Computed values

Compound & Symmetry & System & Theory & Remark & Mean in-plane stress, positive in tension [GPa] \\
\hline
ordered HfGe0.5Si0.5O4 & #82 & -2.4% biaxial strain parallel to (110) & PBEsol & - & -9.397 \\
Hg6SeS2Te3 & #157 & -2.25% biaxial strain in (10-10), no Poisson relaxation & PBEsol & - & -2.563 \\
ordered Ba0.5Sr0.5HfO3 & #123 & -3% biaxial strain parallel to (001) & r2SCAN & - & -14.48 \\
KCu2TaSe4 & Ama2 & -1% biaxial strain in the (010) plane & PBEsol & doubtful & -0.647 \\
ordered Hf0.75Zr0.25O2 & #1 & +1.5% biaxial strain in (001), no Poisson relaxation & PBEsol & - & 7.788 \\
In2SbBi & #99 & +2.4% biaxial strain in (110), no Poisson relaxation & LDA & - & 1.873 \\
Bi2HfSrSb4 & #123 & +3% biaxial strain parallel to (001) & PBEsol & - & 1.681 \\
CuPdCo & #164 & -1.5% biaxial strain parallel to (0001) & PBEsol & doubtful & -6.210 \\
Sn2GeTe3 & #164 & +1% biaxial strain parallel to (11-20) & r2SCAN & - & 0.977 \\
ordered BaZr0.5Ti0.5O3 & #38 & +3% biaxial strain parallel to (001) & PBEsol & - & 8.301 \\
CdZn9 & Amm2 & +0.75% biaxial strain in the (001) plane & PBEsol & - & 0.851 \\
SnCsBrI2 perovskite & #123 & -1.5% biaxial strain parallel to (001) & PBEsol & - & -0.792 \\